Computed values

When a (010) film of Au4AgSn (about 13 Å thick (on the ordered crystal's own axes), with Pd for the outermost Au) is calculated with DFT-HSE06, the density of states within about 0.2 eV of the Fermi level is 0.274 states/eV per atom.

When the (11-20) surface of Sc2PBi (space group R-3m) (5.7 Å film) is calculated with DFT-r2SCAN, the density of states within about 0.2 eV of the Fermi level is 0.594 states/eV per atom.

When orthorhombic barium gold selenide (Ba2AuSe) (space group Cmcm, No. 63) is calculated with vdW-DF3-opt2, the density of states within about 0.2 eV of the Fermi level is 0.653 states/eV per atom.

When a thin film exposing the (10-10) face of intermetallic Sr3PdSn3Bi2 (about 14 Å thick (on the ordered crystal's own axes), with Eu for the outermost Sr) is calculated with DFT-PBEsol (remark: doubtful), the density of states within about 0.2 eV of the Fermi level is 1.151 states/eV per atom.

We ran DFT-PBEsol on the (001) face of tetragonal copper manganese telluride (Cu4MnTe4) (space group I-42m, No. 121) (5.9 Å film) and found that its density of states within about 0.2 eV of the Fermi level is 0.609 states/eV per atom, its spin polarisation near the Fermi level is 41.37 % and its largest spin moment on one atom is 3.568 μB.

When tetragonal intermetallic RuNi2Ga3 (space group P4/mmm, No. 123) is calculated with HISS+SOC, the density of states within about 0.2 eV of the Fermi level is 0.235 states/eV per atom.

When the (010) face of orthorhombic intermetallic Ta5W (space group Cmmm, No. 65) (20.8 Å film) is calculated with DFT-r2SCAN, the density of states within about 0.2 eV of the Fermi level is 1.107 states/eV per atom.

When the (010) face of orthorhombic intermetallic Mg4La2PtPd (space group Amm2, No. 38) (6.4 Å film) is calculated with HISS, the density of states within about 0.2 eV of the Fermi level is 0.548 states/eV per atom.

We ran rVV10 on a sheet of Mo2VSe6 (space group Cm) (2 layers) and found that its density of states within about 0.2 eV of the Fermi level is 0.317 states/eV per atom, its spin polarisation near the Fermi level is -22.50 % and its largest spin moment on one atom is 0.588 μB.

We ran HSE12s+SOC on the (110) surface of YScRuAg (space group P4mm) (4.7 Å film) and found that its density of states within about 0.2 eV of the Fermi level is 0.636 states/eV per atom.

When cubic intermetallic VNi2Ga (space group Fm-3m, No. 225) is calculated with DFT-HSE06, the density of states within about 0.2 eV of the Fermi level is 0.440 states/eV per atom and the mean Fermi velocity is 4.527 10⁵ m/s.

When the (001) face of tetragonal hafnium tantalum silicide (HfTaSi) (space group I4/mmm, No. 139) (14.5 Å film) is calculated with DFT-PBEsol, the density of states within about 0.2 eV of the Fermi level is 0.560 states/eV per atom.

We ran r²SCAN+SOC on the (11-20) face of trigonal intermetallic PtCuAl (space group P-3m1, No. 164) (6.4 Å film) (remark: doubtful) and found that its density of states within about 0.2 eV of the Fermi level is 0.409 states/eV per atom.

We ran rev-vdW-DF2 on monoclinic iron arsenide (FeAs4) (space group C2/m, No. 12) and found that its density of states within about 0.2 eV of the Fermi level is 0.075 states/eV per atom.

When the (001) face of tetragonal barium gold oxide (Ba2AuO4) (space group I4/mmm, No. 139) (19.3 Å film) is calculated with r²SCAN+D3(BJ), the density of states within about 0.2 eV of the Fermi level is 0.086 states/eV per atom.

When the (0001) face of hexagonal intermetallic ZrZn3 (space group P63/mmc, No. 194) (4.3 Å film) is calculated with HISS (remark: doubtful), the density of states within about 0.2 eV of the Fermi level is 0.595 states/eV per atom.

When Ca2Mg2Cu (space group R-3m) is calculated with DFT-r2SCAN, the density of states within about 0.2 eV of the Fermi level is 0.484 states/eV per atom.

We ran WC on the (110) face of cubic intermetallic HfPdCuIn (space group F-43m, No. 216) (13.6 Å film) and found that its density of states within about 0.2 eV of the Fermi level is 0.563 states/eV per atom.

We ran DFT-PBEsol on a thin film exposing the (0001) face of intermetallic HfPd3 (about 12 Å thick, with Pt for the outermost Pd) and found that its density of states within about 0.2 eV of the Fermi level is 0.265 states/eV per atom.

When NaCl-type gadolinium phosphide is calculated with PBEsol+SOC, the density of states within about 0.2 eV of the Fermi level is 0.116 states/eV per atom, the largest spin moment on one atom is 6.756 μB and the largest orbital moment on one atom, in size is 0.022 μB.

When trigonal hafnium vanadium indium carbide (HfV3In2C2) (space group P3m1, No. 156) is calculated with DFT-HSE06, the density of states within about 0.2 eV of the Fermi level is 0.428 states/eV per atom.

When the (11-20) face of hexagonal aluminum diboride (AlB2) (space group P6/mmm, No. 191) (9.0 Å film) is calculated with WC, the density of states within about 0.2 eV of the Fermi level is 0.207 states/eV per atom.

We ran r²SCAN+SOC on rhombohedral zirconium niobium carbide (ZrNb3C3) (space group R3m, No. 160) and found that its density of states within about 0.2 eV of the Fermi level is 0.645 states/eV per atom.

When the (001) face of orthorhombic trinickel aluminide (Ni3Al) (space group Pmmn, No. 59) (12.8 Å film) is calculated with DFT-PBEsol, the density of states within about 0.2 eV of the Fermi level is 1.228 states/eV per atom.

We ran DFT-PBEsol on a thin film exposing the (110) face of intermetallic TaPt5 (about 14 Å thick ({311} on the underlying cubic axes), with Ni for the outermost Pt) and found that its density of states within about 0.2 eV of the Fermi level is 0.825 states/eV per atom.

When the (010) surface of LaCo2Zn5 (space group Immm) (3.6 Å film) is calculated with DFT-PBEsol (remark: doubtful), the density of states within about 0.2 eV of the Fermi level is 0.630 states/eV per atom.

We ran DFT-r2SCAN on the (110) face of tetragonal intermetallic Mg2PtSn (space group P4/mmm, No. 123) (6.6 Å film) (remark: doubtful) and found that its density of states within about 0.2 eV of the Fermi level is 0.455 states/eV per atom.

When the (311) face of body-centered cubic gold (3.4 Å film) is calculated with DFT-HSE06, the density of states within about 0.2 eV of the Fermi level is 0.316 states/eV per atom.

When the (10-11) face of hexagonal bismuth (Bi) (space group P63/mmc, No. 194) (7.7 Å film) is calculated with DFT-PBEsol (remark: doubtful), the density of states within about 0.2 eV of the Fermi level is 0.742 states/eV per atom.

We ran MS1 on the (0001) face of trigonal uranium sesquinitride (U2N3) (space group P-3m1, No. 164) (17.0 Å film) and found that its density of states within about 0.2 eV of the Fermi level is 0.792 states/eV per atom, its spin polarisation near the Fermi level is 99.32 % and its largest spin moment on one atom is 1.580 μB.

When the (10-10) face of trigonal intermetallic Sc3RuPt2 (space group P-3m1, No. 164) (7.9 Å film) is calculated with GAM, the density of states within about 0.2 eV of the Fermi level is 0.648 states/eV per atom.

When the (100) face of orthorhombic intermetallic Ta5Cr (space group Cmmm, No. 65) (9.2 Å film) is calculated with WC, the density of states within about 0.2 eV of the Fermi level is 1.197 states/eV per atom.